First-principles data

[PET-OMat-S (machine-learned potential)] La2AsTe in R-3m, -0.5% biaxial strain in the (11-20) plane: softest optical mode frequency at q = 0 (negative if unstable) = 95.41 cm^-1
[PET-OMAD-S (machine-learned potential)] ZrRuC in P-62m: softest optical mode frequency at q = 0 (negative if unstable) = 157.8 cm^-1
[r²SCAN] Li2SnO3 in Cmmm, +2.4% uniaxial strain along [100]: softest optical mode frequency at q = 0 (negative if unstable) = 230.8 cm^-1
[r²SCAN] Ca3BN3 in P4/mmm: softest optical mode frequency at q = 0 (negative if unstable) = 109.2 cm^-1, average lattice thermal conductivity at 300 K = 10.96 W/(m K), κ_ph(300 K) perpendicular to the c axis = 13.63 W/(m K), lattice thermal conductivity in the c direction at 300 K = 5.606 W/(m K), lattice thermal conductivity (κ_xx + κ_yy + κ_zz)/3 at 300 K with one isotope per element = 11.24 W/(m K)